Calculated properties

Task: estimate the r2SCAN on r2SCAN+rVV10 geometries result for intact adsorbed PH3 on clean (111) surface of aluminum (θ = 0.91 nm⁻²).
Answer: work function Φ of the adsorbate/substrate system 3.51 eV

Q: What does LAK give for F on O's site in a stack of monoclinic HfO2(001) between TiN(111) electrodes (d = 2.2 Å from the electrode's outermost plane, interface 1, 2 Hf + 1 Ti coordination, 6.3×10¹³ cm^-2) (remark: one site in one model)?
A: The defect-to-electrode electron transfer (Bader charge analysis) is 0.16 and the Bader charge of the F atom is -0.84 e.

Task: estimate the r2SCAN-D4//ωB97X-D3(BJ) result for the gas-phase dissociative electron attachment e⁻ + P(iPr)Cl2 → P(iPr)Cl + Cl⁻ (remark: not checked against measurements).
Answer: thermochemical reaction threshold ΔE(0 K) -0.15 eV

Q: What does ωB97M-V/SMD//B3LYP-D4 give for the first intermediate in the aqueous cleavage of the Si-Si bond of SiH2(OH)-Si(OH)3 (a cluster model of silicon) by F⁻ (3 further explicit waters, etchant at 1 mol/L, associative path; at this point: adduct)?
A: The Wiberg bond order between the central Si and the leaving Si is 0.86, the IAO atomic charge at the Si centre is 0.75 e, the IAO charge on the leaving Si is 1.49 e and the Wiberg bond index of the newly formed Si–F bond is 0.23.